Calculated properties

An O atom (bonded to 1 Ga and 3 Zn; 2.91 Å from the defect) at interstitial H (charge +1; as a hydroxyl; nearest metals Zn at 2.5 Å, Zn at 2.6 Å, Zn at 2.6 Å, Zn at 2.7 Å and Zn at 2.7 Å) in amorphous gallium zinc oxide with an atomic Ga:Zn ratio of 1:5 was studied in HSE06 on r2SCAN geometries (remark: such values missed their lab check; a learned potential made the glass; includes a lasting rearrangement of the glass), where its quadrupole coupling C_Q of ¹⁷O equals -3.98 MHz.

An O atom (bonded to 3 Ga; 3.43 Å from the defect) at an O vacancy holding one H (charge -1; as H on metal; the missing O was bonded to 3 Ga; nearest metals Ga at 1.5 Å, Ga at 1.8 Å, Ga at 2.2 Å, Ga at 3.3 Å and Ga at 3.4 Å) in Ga$_2$O$_3$ (amorphous) was studied in HSE06 on r2SCAN geometries (remark: such values missed their lab check; a learned potential made the glass; metals trap two of the electrons), where its quadrupole coupling C_Q of ¹⁷O equals 5.57 MHz.

An O atom (bonded to 3 In and 1 Ga; 2.78 Å from the defect) at interstitial H (charge -1; as a hydroxyl; nearest metals In at 2.6 Å, In at 2.6 Å, In at 2.6 Å, Ga at 2.8 Å and In at 2.9 Å) in amorphous indium gallium oxide with an atomic In:Ga ratio of 2:1 was studied in r2SCAN (remark: such values missed their lab check; a learned potential made the glass; it may ionize in a larger cell; metals trap two of the electrons, and in HSE06 such forms are almost never as stable as charge +1), where its quadrupole coupling C_Q of ¹⁷O equals 1.62 MHz and its field-gradient asymmetry η equals 0.25.

Within LAK on r2SCAN geometries, an O atom (bonded to 2 Ga and 1 Zn; 3.71 Å from the defect) at interstitial H (charge -1; as a hydroxyl; nearest metals Zn at 2.3 Å, Ga at 2.4 Å, Ga at 2.5 Å, Zn at 2.6 Å and Ga at 3.3 Å) in amorphous gallium zinc oxide with an atomic Ga:Zn ratio of 2:1 (remark: such values missed their lab check; a learned potential made the glass; it may ionize in a larger cell; metals trap two of the electrons) is found to have a quadrupole coupling C_Q of ¹⁷O of 3.72 MHz.

An O atom (bonded to 2 In and 2 Zn; 3.01 Å from the defect) at an O vacancy holding one H (charge -1; as H on metal; the missing O was bonded to 2 In and 2 Zn; nearest metals Zn at 1.8 Å, In at 1.8 Å, Zn at 2.3 Å, In at 2.3 Å and Zn at 3.3 Å) in amorphous indium zinc oxide with an atomic In:Zn ratio of 2:1 was studied in LAK on r2SCAN geometries (remark: such values missed their lab check; a learned potential made the glass; the structure isn't a minimum in HSE06; it may ionize in a larger cell; metals trap two of the electrons, and in HSE06 such forms are almost never as stable as charge +1), where its quadrupole coupling C_Q of ¹⁷O equals 2.51 MHz.

An O atom (neighbours Ga at 1.84 Å (which has 4 O), Ga at 1.98 Å (5 O), In at 2.14 Å (6 O); 2.47 Å from the defect) at interstitial H (charge -1; as H on metal; nearest metals Ga at 1.8 Å, In at 1.9 Å, Zn at 3.0 Å, In at 3.4 Å and In at 3.4 Å) in amorphous 3:1:1 indium-gallium-zinc oxide was studied in HSE06 on r2SCAN geometries (remark: such values missed their lab check; a learned potential made the glass; usually not the lowest form at this charge), where its quadrupole coupling C_Q of ¹⁷O equals 3.64 MHz and its field-gradient asymmetry η equals 0.65.

An O atom (bonded to 2 Ga and 1 Zn; 2.95 Å from the defect) at an O vacancy holding one H (charge -1; as H on metal; the missing O was bonded to 1 In, 1 Ga and 1 Zn; nearest metals Ga at 1.7 Å, In at 2.2 Å, Zn at 2.4 Å, Zn at 3.1 Å and Zn at 3.2 Å) in amorphous 1:1:2 indium-gallium-zinc oxide was studied in r2SCAN (remark: such values missed their lab check; a learned potential made the glass; it may ionize in a larger cell; metals trap two of the electrons, and in HSE06 such forms are almost never as stable as charge +1), where its quadrupole coupling C_Q of ¹⁷O equals 4.44 MHz and its field-gradient asymmetry η equals 0.38.

Within LAK on r2SCAN geometries, an O atom (bonded to 1 In and 3 Zn; 3.64 Å from the defect) at interstitial H (charge -1; as a hydroxyl; nearest metals Zn at 2.3 Å, In at 2.4 Å, Zn at 2.5 Å, Zn at 2.6 Å and In at 3.1 Å) in amorphous indium zinc oxide with an atomic In:Zn ratio of 1:2 (remark: such values missed their lab check; a learned potential made the glass; it may ionize in a larger cell; metals trap two of the electrons, and in HSE06 such forms are almost never as stable as charge +1; includes a lasting rearrangement of the glass) is found to have a quadrupole coupling C_Q of ¹⁷O of -1.46 MHz.

Within LAK on r2SCAN geometries, an O atom (bonded to 2 Ga and 1 Zn; 3.19 Å from the defect) at an O vacancy holding one H (charge -1; as H on metal; the missing O was bonded to 2 Ga and 1 Zn; nearest metals Ga at 1.9 Å, Zn at 2.1 Å, Ga at 2.6 Å, Zn at 3.0 Å and Zn at 3.1 Å) in amorphous gallium zinc oxide with an atomic Ga:Zn ratio of 1:1 (remark: such values missed their lab check; a learned potential made the glass; metals trap two of the electrons) is found to have a quadrupole coupling C_Q of ¹⁷O of 4.46 MHz.

Within r2SCAN, an O atom (bonded to 3 In and 1 Ga; 3.01 Å from the defect) at an O vacancy (charge 0; the missing O was bonded to 2 In and 2 Ga; nearest metals Ga at 1.7 Å, In at 1.9 Å, Ga at 2.6 Å, In at 2.7 Å and Ga at 3.6 Å) in amorphous 2:3:1 indium-gallium-zinc oxide (remark: such values missed their lab check; a learned potential made the glass) is found to have a quadrupole coupling C_Q of ¹⁷O of -3.24 MHz and a field-gradient asymmetry η of 0.53.

Within r2SCAN, an O atom (bonded to 3 In and 1 Zn; 3.36 Å from the defect) at an O vacancy with one H 2.2 Å away (charge -1; as H on metal; the missing O was bonded to 2 In and 1 Zn; the metals nearest to the vacant site are Zn at 1.7 Å, In at 2.0 Å, In at 2.4 Å, Zn at 2.9 Å and Ga at 3.5 Å) in amorphous 2:1:2 indium-gallium-zinc oxide (remark: such values missed their lab check; a learned potential made the glass; metals trap two of the electrons, and in HSE06 such forms are almost never as stable as charge +1) is found to have a quadrupole coupling C_Q of ¹⁷O of 2.45 MHz and a field-gradient asymmetry η of 0.89.

Within r2SCAN, an O atom (bonded to 3 In at 2.08 to 2.14 Å) in amorphous indium zinc oxide with an atomic In:Zn ratio of 5:1 (defect-free, quenched sample 4) (remark: such values missed their lab check; a learned potential made the glass) is found to have a quadrupole coupling C_Q of ¹⁷O of 4.93 MHz and a field-gradient asymmetry η of 0.33.